At the rev-vdW-DF2 level, CdSn$_{3}$O$_{4}$ [P4mm] (using the ZnSn$_{3}$O$_{4}$ cell parameters) shows a mean nearest-neighbor separation of 2.218 Å and an average distance from the Cd site to its 4 nearest neighbors of 2.204 Å.
At the PBEsol level, wurtzite aluminium antimonide (using the GaSb cell parameters) shows a mean nearest-neighbor separation of 2.643 Å and an average distance from the Al site to its 4 nearest neighbors of 2.646 Å.
According to r2SCAN, Ni$_{3}$Cu$_{3}$Sn$_{2}$ [Pm] (uniaxial strain ∥ [100]: +2%, transverse dimensions constant) has a mean nearest-neighbor separation of 2.585 Å, a minimum first-shell distance around Cu of 2.540 Å and a maximum first-shell bond length around copper of 2.918 Å.
According to r2SCAN, Ti$_{2}$V$_{2}$Si$_{3}$Ge [Pm] (uniaxial strain ∥ [010]: +2%, transverse dimensions constant) has a mean nearest-neighbor separation of 2.480 Å, a minimum first-shell distance around Si of 2.380 Å and a maximum first-shell bond length around silicon of 2.802 Å.
At the PBE level, Li$_{4}$CSe$_{6}$O [P31m] (using the Li$_{4}$CS$_{6}$O cell parameters) shows a mean nearest-neighbor separation of 2.123 Å and a Se-site bond distance averaged over the first neighbor shell of 1.918 Å.
According to PBEsol, ZrNi [Pnma] (using the YNi cell parameters) has a mean nearest-neighbor separation of 2.664 Å and an average distance from the Zr site to its 7 nearest neighbors of 2.855 Å.
At the PBEsol level, a free-standing 2D crystal of lead monoselenide (PbSe) (+1% in-plane biaxial strain) shows a mean nearest-neighbor separation of 2.778 Å, a thickness between the outermost atoms of 2.824 Å, a minimum first-shell distance around Pb of 2.778 Å and a maximum first-shell bond length around lead of 3.087 Å.
According to PBE, a free-standing 2D crystal of plumbic oxide (PbO$_{2}$) has a mean nearest-neighbor separation of 2.241 Å, a thickness between the outermost atoms of 2.128 Å, a cell length a of 3.416 Å and an average distance from the Pb site to its 6 nearest neighbors of 2.241 Å.
At the PBEsol level, a free-standing 2D crystal of ZrPbPBr (+1.6% in-plane biaxial strain) shows a mean nearest-neighbor separation of 2.661 Å, a thickness between the outermost atoms of 7.375 Å, a minimum first-shell distance around Pb of 2.662 Å and a maximum first-shell bond length around lead of 2.662 Å.
According to PBE+D3(BJ), montroydite (HgO) [Pnma] (+2.25% shear strain between [001] and [100]) (remark: doubtful) has a mean nearest-neighbor separation of 2.066 Å, a minimum first-shell distance around Hg of 2.063 Å and a maximum first-shell bond length around mercury of 2.075 Å.
According to PBE, PdAuSn8 [C222] (+1.12% shear strain between [001] and [100]) has a mean nearest-neighbor separation of 2.841 Å, a minimum first-shell distance around Au of 2.902 Å and a maximum first-shell bond length around gold of 2.939 Å.
According to PBEsol, sodium bismuth disulfide (NaBiS$_{2}$) [R-3m] (ε$_{biax}$ = +2.25% in the (0001) plane, all other strains zero) has a mean nearest-neighbor separation of 2.875 Å, a minimum first-shell distance around Na of 2.966 Å and a maximum first-shell bond length around sodium of 2.966 Å.
According to PBE, HfZrNbN$_{3}$ [P3m1] (ε$_{biax}$ = +3.6% in the (10-10) plane, all other strains zero) has a mean nearest-neighbor separation of 2.269 Å, a minimum first-shell distance around N of 2.231 Å and a maximum first-shell bond length around nitrogen of 2.403 Å.
At the PBEsol level, HfSnO$_{4}$ [Cmmm] (ε$_{biax}$ = -2.25% in the (001) plane, all other strains zero) shows a mean nearest-neighbor separation of 2.030 Å, a minimum first-shell distance around O of 2.023 Å and a maximum first-shell bond length around oxygen of 2.059 Å.
At the PBEsol level, Ti$_{2}$SnGeO$_{8}$ [Cmm2] (using the Hf$_{2}$SnGeO$_{8}$ cell parameters) shows a mean nearest-neighbor separation of 1.975 Å and an average distance from the Ti site to its 6 nearest neighbors of 2.019 Å.
According to PBE+D3(BJ), PbHfCSn [Pmm2] (using the PbVCSn cell parameters) has a mean nearest-neighbor separation of 2.351 Å and an average distance from the Hf site to its 2 nearest neighbors of 2.070 Å.